BIn3PSb3 (R3m, no. 160)
functional: DFT (PBEsol)
elastic Debye temperature θD: 231.6 K

tungsten digermanide (I4/mmm, no. 139), +1% strain applied along the [110] axis
functional: PET-MAD-S 1.6 (machine-learned potential)
remark: without LO-TO splitting
highest-frequency Γ mode without LO–TO splitting: 263 1/cm

ScZrP2 (P4/mmm)
functional: SevenNet-0 (machine-learned potential)
heat of formation: -1.46 eV/atom

BrCl5MnTl2 (I4mm, no. 107)
functional: DFT (PBEsol)
volume: 25.0 Å^3/atom

BaCdMoO6Sr (F-43m, no. 216)
functional: hybrid DFT (HSE06)
calculated smallest direct gap: 3.969 eV

intermetallic Rh4Co (C2/m, no. 12)
functional: AM05
net spin moment: 0.37 μ_B/atom

intermetallic TiAu5 (P-62m, no. 189), fixed ScAu5 cell
functional: DFT (r2SCAN)
phonon-induced electrical resistivity parallel to the basal plane at 300 K: 39.63 micro-ohm cm
phonon contribution to the c-axis resistivity at 300 K: 37.32 micro-ohm cm
electron-phonon coupling constant λ: 0.778
electron mean free path (EMFP) at 300 K: 3.764 nm

HfV3Ga2C2 (hafnium vanadium gallium carbide) (P3m1, no. 156)
functional: PET-OMat-S (machine-learned potential)
remark: without LO-TO splitting
highest-frequency Γ mode without LO–TO splitting: 653 1/cm

Be4SO3 (Amm2), +2% biaxial strain in the (001) plane, other dimensions held
functional: optB86b-vdW
calculated energy gap: 3.02 eV

Ga2PSb (R3m, no. 160), biaxially strained by +1.2% in the (0001) plane
functional: r2SCAN+rVV10
E_strained − E_unstrained: 3.195 meV/atom
mean in-plane stress σ∥ (positive = tensile): 1.736 GPa

YTeF (Cmcm)
functional: hybrid DFT (HSE06)
calculated energy gap: 2.17 eV

Hf2S3Se (Pm, no. 6), biaxially strained by -0.75% in the (100) plane
functional: HSE06+D3
d_max from Hf to its first coordination shell: 2.653 Å
strain component in the direction normal to (100): 0.280 %

Nb2Mn3Ge (niobium manganese germanide) (R-3m, no. 166)
functional: r2SCAN+rVV10
volume: 14.0 Å^3/atom

Ga4PAsSb2 (Pmm2)
functional: hybrid DFT (HSE06)
heat of formation: -0.31 eV/atom

tetragonal SrC2 (I4/mmm)
functional: HLE17
calculated energy gap: 2.84 eV

InGaAsP (P-4m2), +1.5% uniaxial strain along [001]
functional: r2SCAN-L
E_strained − E_unstrained: 1.956 meV/atom
uniaxial stress (+ tensile, − compressive): 1.186 GPa

intermetallic RhPt2Sn (P4/mmm, no. 123)
functional: rev-vdW-DF2
DOS near EF (about ±0.2 eV): 0.623 states/eV per atom
mean carrier speed at the Fermi energy: 3.001 10⁵ m/s

Cs3TlF4 (cesium thallium fluoride) (R3m, no. 160), biaxially strained by +2% in the (0001) plane
functional: optB88-vdW
E_strained − E_unstrained: 1.939 meV/atom
mean in-plane stress σ∥ (positive = tensile): 0.625 GPa

NaTaSe2 (sodium tantalum selenide) (P-6m2, no. 187)
functional: hybrid DFT (HSE06)
calculated smallest direct gap: 1.653 eV

CaMg5P4 (P-3m1), +2.4% biaxial strain in the (0001) plane
functional: SevenNet-l3i5+D3(BJ) (machine-learned potential)
volume: 20.3 Å^3/atom

Ag2Cd2I5Cl (Cm)
functional: DFT (r2SCAN)
remark: doubtful: the cell and its end members may not have kept one structure
excess enthalpy over a mechanical mixture of C2/m AgCdCl3 and C2/m AgCdI3: 3.367 meV/atom

Al2Se4Te (I4/m, no. 87), -3% strain applied along the [110] axis
functional: G0W0+BSE
remark: doubtful: the k-mesh, or the interpolation on it, may be too coarse
EB of the lowest-lying direct exciton: 0.366 eV

Ge2Nb2O7 (C2/m, no. 12)
functional: optPBE-vdW
heat of formation: -2.28 eV/atom

hexagonal perovskite barium nickelate, +1.5% (10-10) biaxial strain, out-of-plane dimension fixed
functional: r2SCAN+rVV10
E_strained − E_unstrained: 4.763 meV/atom
mean in-plane stress σ∥ (positive = tensile): 3.778 GPa

SrMoF6 (strontium molybdenum fluoride) (C2/m, no. 12), biaxially strained by -0.75% in the (100) plane
functional: DFT (PBEsol)
net spin moment: 0.25 μ_B/atom

YWO4 (yttrium tungsten oxide) (Cmmm, no. 65), biaxially strained by -1% in the (001) plane
functional: LAK
calculated energy gap: 0.00 eV

ZrSn2O6 (P-31m), on the lattice of ZrGe2O6
functional: DFT (r2SCAN)
average nearest-neighbor distance: 1.980 Å
mean bond length between the Sn site and its 6 nearest neighbours: 1.975 Å

intermetallic PtAgBi2 (P-3m1, no. 164)
functional: mBEEF
DOS near EF (about ±0.4 eV): 0.348 states/eV per atom

intermetallic Ni2AgIn (P4/mmm, no. 123)
functional: OFR2
heat of formation: 0.00 eV/atom

CdZn2S3 (cadmium zinc sulfide) (P3m1, no. 156), biaxially strained by +2.4% in the (11-20) plane
functional: PBE0@PBE
calculated smallest direct gap: 3.031 eV

H2La2SSe (P-3m1, no. 164)
functional: GW (G0W0 from HSE06)
calculated smallest direct gap: 3.543 eV

CGe4Pb (P3m1, no. 156)
functional: GAM
heat of formation: 0.58 eV/atom